DFT results

| Compound | Symmetry | Theory | Formation energy [eV/atom] |
|---|---|---|---|
| CsCuO2 (cesium copper oxide) | #71 | r2SCAN+rVV10 | -1.17 |
| AgCa2YS4 (silver calcium yttrium sulfide) | #10 | r2SCAN | -1.97 |
| Mg4Al3Ge4 (magnesium aluminum germanide) | #12 | PBEsol | -0.11 |
| orthorhombic CdP2 | - | HSE06 | -0.20 |
| GaCrF6 (gallium chromium fluoride) | #148 | r2SCAN+U | -2.98 |
| Ca-Au-Bi compound Ca2AuBi | #225 | PBE | -0.84 |
| Sc3Be8P8 (scandium beryllium phosphide) | #164 | r2SCAN | -0.71 |
| GaSI | #29 | HSE06+D3 | -0.71 |